ScCo₂Cd (space group #12) | r²SCAN | density of states within about 0.4 eV of the Fermi level 0.687 states/eV per atom | spin polarisation near the Fermi level -42.01 % | highest zone-centre vibration of the computed cell 250.9 cm⁻¹ | largest spin moment on one atom 1.417 μB
La₄Zn (space group #139) | BLYP | density of states within about 0.4 eV of the Fermi level 1.475 states/eV per atom
NbS2 (space group Cm) | optPBE-vdW | density of states within about 0.4 eV of the Fermi level 0.723 states/eV per atom | highest zone-centre vibration of the computed cell 374.0 cm⁻¹
CaMgAu₂ (space group #12) | optB88-vdW | density of states within about 0.4 eV of the Fermi level 0.427 states/eV per atom
Mo₂Au (space group #69) | rSCAN | density of states within about 0.4 eV of the Fermi level 0.714 states/eV per atom
Co10SiGe (space group C2/m) | AM05 | density of states within about 0.4 eV of the Fermi level 1.334 states/eV per atom | spin polarisation near the Fermi level -53.69 % | largest spin moment on one atom 1.388 μB
Cs₂ZnCl₃F₂ (space group #38) | r²SCAN+SOC | density of states within about 0.4 eV of the Fermi level 1.154 states/eV per atom
Ca₂Pt₃Cu (space group #166) | r²SCAN+SOC | density of states within about 0.4 eV of the Fermi level 0.484 states/eV per atom
MgZr₂In (space group #65) | r²SCAN+D3(BJ)+SOC | density of states within about 0.4 eV of the Fermi level 0.780 states/eV per atom
CrB-type SrSi | r²SCAN+rVV10 | density of states within about 0.4 eV of the Fermi level 0.362 states/eV per atom
Zr4Mo4Al3Ga (space group Amm2), +2.4% biaxial strain in the (001) plane, other dimensions held | HSE | density of states within about 0.4 eV of the Fermi level 0.430 states/eV per atom | mean in-plane stress, positive in tension 7.994 GPa
Ca2O2BrCl2 (space group C2/m) | vdW-DF3-opt2 | density of states within about 0.4 eV of the Fermi level 0.330 states/eV per atom
CrSnGe (space group #107) | DFT-LDA | density of states within about 0.4 eV of the Fermi level 0.590 states/eV per atom | highest zone-centre vibration of the computed cell 276.0 cm⁻¹
TaAgAl (space group #74) | HSE | density of states within about 0.4 eV of the Fermi level 0.398 states/eV per atom
ZnPt2Si2 (space group C2/m) | DFT-LDA | density of states within about 0.4 eV of the Fermi level 0.272 states/eV per atom
Ge (space group Cmmm) | GGA-PBEsol | density of states within about 0.4 eV of the Fermi level 0.401 states/eV per atom | highest zone-centre vibration of the computed cell 165.9 cm⁻¹
IrCo (space group #70) | HSE | density of states within about 0.4 eV of the Fermi level 0.504 states/eV per atom | spin polarisation near the Fermi level 22.30 % | largest spin moment on one atom 2.228 μB
Al₃Te₂Se (space group #12) | r²SCAN | density of states within about 0.4 eV of the Fermi level 0.380 states/eV per atom | highest zone-centre vibration of the computed cell 291.5 cm⁻¹
Zr₂TaRu₆In₃ (space group #65) | HSE12 | density of states within about 0.4 eV of the Fermi level 0.272 states/eV per atom
Co₄Hf₃V (space group #229) | WC | density of states within about 0.4 eV of the Fermi level 0.865 states/eV per atom | spin polarisation near the Fermi level 43.69 % | largest spin moment on one atom 1.478 μB
HfVGe (space group #129) | WC | density of states within about 0.4 eV of the Fermi level 0.465 states/eV per atom
LaYBiSe (space group #8) | SOGGA | density of states within about 0.4 eV of the Fermi level 0.432 states/eV per atom
ScPdAg (space group #42) | r²SCAN-L | density of states within about 0.4 eV of the Fermi level 0.542 states/eV per atom
Ti₂PS₂ (space group #12) | r²SCAN+rVV10 | density of states within about 0.4 eV of the Fermi level 0.424 states/eV per atom